Simulation summary

## In4Al2N3Sb3 (space group P3m1)
MACE-MPA-0 (machine-learned potential) results
lowest optical-branch frequency at the BZ center (negative for an imaginary mode): 17.39 1/cm

## CdAg2SiO4 (space group #121), in the Ag2ZnSiO4 lattice
DFT (PBEsol) results
lowest optical-branch frequency at the BZ center (negative for an imaginary mode): -32.67 1/cm

## Rh2FeSb (space group I4/mmm)
DFT (r2SCAN) results
lowest optical-branch frequency at the BZ center (negative for an imaginary mode): 106.1 1/cm

## AuSrGe (space group #187)
DFT (PBEsol) results
lowest optical-branch frequency at the BZ center (negative for an imaginary mode): 90.35 1/cm